Computed values

When thermal ALD of CoSi on Co/Si-terminated CoSi(100) from CoCp2, then SiH4 (doses: 10 Pa for 2 s then 100 Pa for 10 s, with 5 s purges) is calculated with a mean-field microkinetic model on rev-vdW-DF2 (worse than guessing on published processes) (remark: this model missed its lab check; growth from the precursor alone may be false; the model has no sink for the precursor's carbon, so any that stays limits growth; no growth of CoSi, with solid SiC favoured; that may be false, as this functional puts deposition too far uphill; not yet steady), the net Co growth per cycle (300 °C) is 0.00 atoms/nm² and the net Si growth per cycle (300 °C) is 0.0079 atoms/nm².
When thermal-mode ALD of CoSi2, step 1 Co(CH2CHCH2)(CO)3, step 2 SiH3CH3, on the Si-terminated CoSi2(111) growth surface (doses: 10 Pa for 2 s then 100 Pa for 10 s, with 5 s purges) is calculated with a mean-field microkinetic model on rev-vdW-DF2 (worse than guessing on published processes) (remark: this model missed its lab check; growth from the precursor alone may be false; the model has no sink for the precursor's carbon, so any that stays limits growth; unlimited, CVD-like growth from an endless supply of gas, with solid C favoured), the net Co growth per cycle (300 °C) is 3.7 atoms/nm² and the net Si growth per cycle (300 °C) is 7.3 atoms/nm².
We ran a mean-field microkinetic model on rev-vdW-DF2 (worse than guessing on published processes) on the Co(iPr-DAD)2/AlCl3/H2 thermal ALD process for CoAl on Al/Co-terminated CoAl(110) (doses: 10 Pa for 2 s then 100 Pa for 10 s then 100 Pa for 10 s, with 5 s purges, iPr-dad: 1,4-diisopropyl-1,4-diazabutadiene) (remark: this model missed its lab check; the model has no sink for the precursor's carbon, so any that stays limits growth; self-limited growth, off the film's composition, with solid AlN favoured) and found that its net Co growth per cycle (300 °C) is 0.17 atoms/nm².
We ran a mean-field microkinetic model on rev-vdW-DF2 (worse than guessing on published processes) on (0001)-oriented Co coated with Co by thermal ALD (CoCp(CO)2, then NH3) (doses: 10 Pa for 2 s then 100 Pa for 10 s, with 5 s purges) (remark: this model missed its lab check; may miss an oxide, with no Hubbard U; the model has no sink for the precursor's carbon, so any that stays limits growth; saturation is unsure, as dense layers rebuild the surface; no growth of Co, with solid C favoured; that may be false, as this functional puts deposition too far uphill) and found that its net Co growth per cycle (100 °C) is 0.00 atoms/nm², its net Co growth per cycle (200 °C) is 0.00 atoms/nm² and its net Co growth per cycle (300 °C) is 0.00 atoms/nm².